reaction Mo(C6H6)2* → Mo(cyclo[CCHCHCHCHCH])(C6H6)* + H* on Mo(321) precovered with 10.8 O per nm², cell cross-section 1.67 nm^2
functional: optB88-vdW//rev-vdW-DF2
remark: the same calculation in rev-vdW-DF2 missed its lab check on clean surfaces' barriers; any barrier to entering the layer is left out
saddle-point energy with respect to the gaseous reactant: -0.93 eV

adsorbate-free Nb(110) surface, ordered monolayer of the amine C4H11N (R-NH2 → RNH2*, R = butyl), 2-molecule cell, 5.21 molecules/nm²
functional: optB88-vdW on rev-vdW-DF2 geometries
remark: not checked against measurements; noisy by about 0.05 eV
work function of the unfunctionalized surface: 4.72 eV

interstitial O in amorphous Ga-Zn oxide (Ga:Zn = 1:1)
functional: HSE06 (relaxed in HSE06)
remark: a learned potential made the glass; not checked against measurements, and a related check on crystals missed
std. dev. over sites of the effective correlation energy U: 0.24 eV

monoclinic HfO2 [P21/c, monoclinic], substitutional Sr on the Hf site adjacent to substitutional W on the Hf site, charge 0, atom: O with 1 W at 1.83 Å, 1 Hf at 2.21 Å and 1 Sr at 2.49 Å, 1.8 Å from the defect
functional: r²SCAN
QTAIM atomic charge of O in the ground state: -1.11 e
change in O Bader charge relative to the perfect crystal: 0.18 e

reaction Mo((CH3)3CNH)((CH3)3CN)N* → Mo((CH3)3CN)2N* + H* on Mo/N-terminated β-Mo2N(001)
functional: optB88-vdW//rev-vdW-DF2
remark: the same calculation in rev-vdW-DF2 missed its lab check; the program warned about an electronic state; the barrier may be far too high, as the path may not begin at the reactant's lowest pose
activation energy from the adsorbed reactant: 1.29 eV

H_i at the Si3N4/GaN interface for both polarities of GaN, in a-Si3N4, 5.0 Å from interface 1 with the Ga face (0001) of GaN, relaxed with 1 N bond(s) at charge +1 and 1 Si bond(s) at charge -1
functional: HSE06
remark: one site in one model; its depth differs with its charge
net spin moment, q = +1: 0.00 μ_B
d(H–N), shortest bond of the H atom, q = +1: 1.023 Å
IAO charge of the H atom, charge state +1: 0.31 e

α-cristobalite SiO2(101) with a single-silanol density of 4.9 nm⁻², band of the O-H stretch of weakly hydrogen-bonded OH bonded to Si (one mode per cell) at the reacting site before the step O-HfCl3* + H2 → O-HfHCl2* + HCl (earlier: HfCl4 binds at O-H and loses Cl as HCl), supercell cross-section 1.6 nm²
functional: r²SCAN+rVV10
average bond length for the stretching mode: 0.963 Å
Cartesian IFC between the bonded atoms in the bond direction: 48.8 eV/Å²
hydrogen-bonding distance r(H···Cl): 2.59 Å

wurtzite BeO [P63mc, hexagonal], Cr interstitial defect
functional: HSE06
remark: a lower state may be missing; this method missed its lab check on levels
emission bandwidth at 300 K for hole capture by a center of charge +1: 0.94 eV

ordered Hf0.5Zr0.5O2 [Pc, monoclinic], substitutional Y on the Hf site, polar orthorhombic phase, Hf and Zr in alternate (001) planes, charge +1, spin 1, about C1 symmetry, nucleus: Y with 7 O at 2.15 to 2.40 Å, part of the defect, 4.63 Å from the atom with the most spin
functional: r²SCAN on HSE06 geometries
remark: a lower, rearranged state exists; the defect's images may have set the spin's place
∫(ρ↑ − ρ↓) dV over the atom's Voronoi cell: 0.002 electrons

x = 1.75 composition of a-SiOₓ modeled by Si40O70, one HF molecule
functional: PBE0-D3(BJ) on r²SCAN+rVV10 geometries
remark: not checked against measurements; the glass is a bond-switching model; in some cells one of the path's saddles is unconfirmed, so the barrier may be too low
median permeation activation energy EP (5 cells, maximum along the most favorable pathway through the glass, measured from the free gas): 0.20 eV
median of ETS − E_min for diffusion over 5 cells (TS: highest point of the easiest path through the glass, min: lowest-energy site): 0.57 eV

amorphous oxide with a metal composition of In:Ga:Zn = 1:4:1, In atom (bonded to 5 O; 3.48 Å from the defect) at interstitial H (charge -1; as a hydroxyl; nearest metals Zn at 2.3 Å, Ga at 2.3 Å, In at 2.5 Å, Ga at 2.8 Å and Ga at 3.0 Å)
functional: r²SCAN
remark: such values missed their lab check, which had only other elements; a learned potential made the glass; metals trap two of the electrons, and in HSE06 such forms are almost never as stable as charge +1; the sign means little, as η is near 1
C_Q (e²qQ/h) of ¹¹⁵In: -125 MHz
quadrupolar asymmetry: 0.90

4H-SiC [P63mc, hexagonal], substitutional Hg on the Si site, 4H polytype, charge 0, spin 1, on the hexagonal site of Si, about Cs symmetry, nucleus: C with 3 Si at 1.84 to 1.85 Å and 1 Hg at 2.21 Å, with the most spin
functional: DD-PBE0 on HSE06 geometries
isotropic HFCC for ¹³C: 14.9 MHz
b(¹³C) (where A∥ = a + 2b): 18.2 MHz
∫(ρ↑ − ρ↓) dV over the atom's Voronoi cell: 0.395 electrons